Simulation summary

## GaP (gallium phosphide) in F-43m, #216, (111) CTB, rotation-type twin, biaxially compressed by 2% in the fault plane, boundary-to-boundary separation 35 Å
TASK on r²SCAN geometries results
remark: not checked against measurements; a shift away from the gap comes only from the repetition
calculated band gap narrowing: -0.029 eV
valence band edge relative to the perfect crystal's: 0.010 eV
conduction band edge relative to the perfect crystal's: 0.040 eV

## O-covered Ru(10-10) at a coverage of 26.2 O atoms/nm², starting from the clean surface, removal of one surface atom as Ru(g), simulation cell with a 0.92 nm² cross-section parallel to the surface
RPBE//r²SCAN+rVV10 results
remark: not checked against measurements; a rebuilt layer, which a real surface needn't reach; an upper bound; its electronic state is in doubt; r2SCAN+rVV10's magnetism here may be an artefact
removal energy (at the easiest site found, with any ligands taken from the surface): 5.94 eV

## amorphous In-Ga-Zn-O (In:Ga:Zn = 1:1:2), O atom (bonded to 1 In, 1 Ga and 2 Zn at 1.86 to 2.31 Å), defect-free, melt-quenched sample 5
LAK on r²SCAN geometries results
remark: such values missed their lab check; a learned potential made the glass
quadrupole coupling C_Q of ¹⁷O: 3.02 MHz

## clean Mo(110), surface Mo atom (bonded to H and 10 Mo; level with the adsorbate-free surface's top heavy atom; one of 2 alike) beside reacted MeSH (split into CH3S (on Mo) and H (on Mo)), surface coverage 0.89 nm⁻²
PBEsol ΔSCF on r²SCAN+rVV10 geometries results
remark: its lab check passed, but had no case like this; other products may be lower
core-level Mo 3d5/2 binding energy (from the Fermi level, calibrated to one measured line): 227.73 eV
core-level Mo 3d5/2 binding-energy shift (relative to the substrate's own line): -0.17 eV

## dissociation step *CCHCHCCHO → *CHCHCCHO + *C on the (111) facet of Ir
harmonic transition-state theory on RPBE//rev-vdW-DF2 results
log10 of the forward rate constant in s⁻¹ (200 °C): 1.3
log10 of the forward rate constant in s⁻¹ (300 °C): 3.4
log10 of the forward rate constant in s⁻¹ (400 °C): 4.9
log10 of the backward rate constant in s⁻¹ (300 °C, per site at unit coverages): 4.6

## amorphous In-Ga-Zn-O (In:Ga:Zn = 1:1:4), O atom (bonded to 4 Zn; 3.20 Å from the defect) at an O vacancy (charge 0; the missing O was bonded to 1 Ga and 2 Zn; nearest metals Ga at 1.5 Å, Zn at 1.7 Å, Zn at 1.7 Å, Zn at 3.4 Å and Zn at 3.4 Å)
LAK on r²SCAN geometries results
remark: such values missed their lab check; a learned potential made the glass
quadrupole coupling C_Q of ¹⁷O: 3.78 MHz

## an isolated pair of neutral F and Sr atoms, lowest electronic state found
scalar-relativistic r²SCAN results
highest occupied orbital energy (1 Å apart): -2.43 eV
highest occupied orbital energy (1.1 Å apart): -2.46 eV
highest occupied orbital energy (1.2 Å apart): -2.52 eV
highest occupied orbital energy (1.3 Å apart): -2.59 eV
highest occupied orbital energy (1.4 Å apart): -2.67 eV
highest occupied orbital energy (1.5 Å apart): -2.78 eV

## Si32C16O48H32 model of organosilicate glass (SiCOH) in which one bridge in four is CH2, reaction Si-C + H2 → Si-H + H-C of one molecule with one Si-C bond, one bond chosen for a low TS, 1.88 Å long, coordination 1 O + 3 C at the attacked Si and 2 H + 2 Si at the leaving C, angles to the bond at that C 107°, 108°, 117°
PBE0-D3(BJ) on r²SCAN+rVV10 geometries results
remark: the same calculation in r2SCAN+rVV10 missed its lab check on reaction energies; the glass is a bond-switching model
reaction energy (from the free gas and the empty glass, negative if favourable): 0.23 eV